r2SCAN predicts that the polar Pca2₁ phase of ZrO2 with 12.5 cat.% Fe and compensating vacancies on 3.12% of O sites (σ = 0, one Zr28Fe4O62 SQS supercell, coherent polarization reversal with polar/spacer layer exchange) (remark: the same calculation in r2SCAN+rVV10 missed its lab check; real films switch at far lower fields) has an Ec (intrinsic, max. path slope, forward) of 11.0 MV/cm and a homogeneous-switching coercive field from the path's steepest slope, backward of 4.7 MV/cm.

HSE06 predicts that a regular Al-O bond near the interface of Al2O3 on cation-terminated In0.5Ga0.5As(001) (1.3 Å into the amorphous Al2O3 from interface 1, the upper cation-terminated (001) face of In0.5Ga0.5As against Al2O3, total charge 0, reaction: among the atoms of Al-O + H2, a step that breaks Ga-O, O-Al, O-Al and H-H and forms Ga-H, In-O and O-H) (remark: one path at one site in one model; the start differs between HSE06 and r2SCAN; not checked against measurements) has an EIS relative to neutral site + H2(g) of 0.07 eV.

scalar-relativistic r2SCAN predicts that an isolated neutral Mg–Ru atom pair (lowest of the calculated electronic states) has a ΔE from the lowest to the next-lowest electronic configuration found at R = 2.4 Å of 0.23 eV.

r2SCAN (VASP) gives interstitial Cu at the I3 (T2) stacking fault on (0001) in silicon (Si) (space group No. 194) (charge state +1, relative to its most stable bulk site) (remark: not checked against measurements) a relative energy of the site adjacent to 2 silicon atoms at a distance of 0.0 Å from the middle of the fault of 0.009 eV, a relative energy of the site adjacent to 6 silicon atoms at a distance of 0.0 Å from the middle of the fault of 0.245 eV, a relative energy of the site adjacent to 6 silicon atoms at a distance of 1.5 Å from the middle of the fault of 0.056 eV, a relative energy of the site adjacent to 4 silicon atoms at a distance of 2.8 Å from the middle of the fault of -0.009 eV, a relative energy of the site adjacent to 6 silicon atoms at a distance of 3.1 Å from the middle of the fault of 0.080 eV and a relative energy of the site adjacent to 4 silicon atoms at a distance of 3.5 Å from the middle of the fault of -0.008 eV.

r2SCAN+rVV10 gives 1T-HfSe2 monolayer, free-standing, with one top-side Se point vacancy and one Ag atom (adatom binding site reached from the lower side) (remark: this method missed its lab check) a Δz from the sheet mid-plane (positive upward) of -3.01 Å.

r2SCAN+rVV10//rev-vdW-DF2 gives the reaction CH3CCH* → CH3CC* + H* on Al/Ni-terminated NiAl(110) (remark: not checked against measurements) a surface reaction energy ΔE, each adsorbate in its own cell of 0.33 eV.

HSE06 on r2SCAN geometries predicts that a Zn atom (bonded to 4 O; 3.36 Å from the defect) at an O vacancy (charge +2; the missing O was bonded to 4 Zn; nearest metals Zn at 2.0 Å, Zn at 2.1 Å, Zn at 2.2 Å, Zn at 2.8 Å and Zn at 3.3 Å) in In-Ga-Zn oxide (amorphous, 1:1:4 metal atomic ratio) (remark: such values missed their lab check; a learned potential made the glass) has a C_Q (e²qQ/h) of ⁶⁷Zn of 16.5 MHz.

ωB97X-D3(BJ) gives the entrance-channel complex of the gas-phase IrCl3 + Si2H6 → IrHCl2 + SiH3SiH2Cl exchange reaction (triplet state) a total spin population on the atoms of the first reactant of 1.63.

LDA gives the polar Pca2₁ phase of Hf0.5Zr0.5O2 with 6.25 cat.% Ga and compensating vacancies on 1.56% of O sites ((111) film, +2% epitaxial strain, one Hf15Zr15Ga2O63 SQS supercell) (remark: not checked against measurements) an a of 5.234 Å, a lattice constant b of 5.016 Å and a c-axis lattice constant of 5.037 Å.

r2SCAN on r2SCAN+rVV10 geometries predicts that a surface Ru atom (bonded to 9 Ru, and to C of the adsorbate; 0.1 Å above the adsorbate-free surface's top heavy atom) beside reacted COS (split into CO (on Ru) and S (on Ru)) on bare Ru(0001) (coverage 0.99 per nm²) (remark: other products may be lower) has an initial-state Bader charge of Ru (no core hole) of 0.07 e and a Ru Bader charge (core-hole state, incl. hole charge) of -0.24 e.

LAK gives La on Ti's site in a stack of monoclinic HfO2(010) between TiN(001) electrodes with 3.7 more O per nm² (electrode plane in contact with the oxide, interface 1, first shell of 5 N + 1 O, defect coverage 9.4×10¹³ cm⁻²) (remark: one site in one model) a Bader effective charge of the La atom (negative = electrons gained) of 1.94 e.

PBE0-D3(BJ)//ωB97X-D3(BJ) predicts that the gas-phase reaction MoO2Br2 + SiH3OSiOSiH3 → MoO2(SiBr(OSiH3)2)Br (second reactant: a molecular model of a twofold Si, which is a silylene; surface modeled: silica) (remark: not checked against measurements) has an enthalpy of the singlet transition state for step 2 of 2 relative to the separated reactants at 298 K of -131.5 kJ/mol.

rev-vdW-DF2//r2SCAN+rVV10 gives the reaction O-[C2H6ClSi]* + MoCl5 → O-MoCl4* + [C2H6ClSi]Cl at a full inhibitor layer of dichlorodimethylsilane (bound by SiMe2Cl2 + H* → SiC2H6Cl* + HCl; 3.6 per nm²), less one molecule per cell, on amorphous Al2O3 with 7.2 OH per nm² (1.11 nm² cell) (remark: not checked against measurements; one patch of a glass that a learned potential made; the slab has a lower form) an energy change of reaction from isolated reactants to adsorbed products of -0.70 eV.

r2SCAN predicts that zinc oxide (ZnO) (space group No. 186) (wurtzite phase, under uniaxial tensile stress in the [10-10] direction) has a σ_true at 1% tensile strain of 1.23 GPa, a σ_true at 2.5% tensile strain of 3.11 GPa, a σ_true at 5% tensile strain of 6.37 GPa, a σ_true at 7.5% tensile strain of 9.76 GPa, a σ_true at 10% tensile strain of 13.2 GPa and a σ_true at 12.5% tensile strain of 16.4 GPa.

r2SCAN on r2SCAN+rVV10 geometries gives a 180° ferroelectric domain wall lying in the (10-10) plane of wurtzite Al0.667Yb0.333N (zigzag IDB*, single disorder realization, 216 sites) (remark: not checked against measurements) an EDW of 147 mJ/m² and a mean energy barrier for one-step propagation of a planar domain wall of 372 mJ/m².

LAK on r2SCAN geometries predicts that an O atom (neighbours Zn at 1.96 Å (which has 4 O), Zn at 2.04 Å (4 O), Zn at 2.06 Å (4 O), In at 2.11 Å (4 O); 3.11 Å from the defect) at an O vacancy (charge +1; the missing O was bonded to 2 In and 2 Zn; nearest metals Zn at 2.0 Å, In at 2.3 Å, Zn at 2.5 Å, In at 2.9 Å and Zn at 3.3 Å) in amorphous ternary oxide containing indium and zinc in a mole ratio of 1 to 5 (remark: a learned potential made the glass; it may ionize in a larger cell; this form is never the stable one in HSE06) has a local s spin magnetization inside the PAW sphere of 0.007 electrons and a l = 1 projected spin population in the atom's PAW augmentation sphere of 0.052 electrons.